DFT results

Formula & Space group & Functional & Result \\
\hline
B6NP5 & Pmm2 & r2SCAN+D4 & strong-absorption onset (α = 10 μm⁻¹) 3.777 eV; reflectance at 589 nm 26.36 %; index of refraction at 589 nm 3.110; extinction coefficient κ (λ = 589 nm) 0.031; index of refraction at 193 nm 4.197; extinction coefficient κ (λ = 193 nm) 2.813 \\
ZnPb3O4 & Amm2 & PBEsol & extinction coefficient κ (λ = 193 nm) 1.491 \\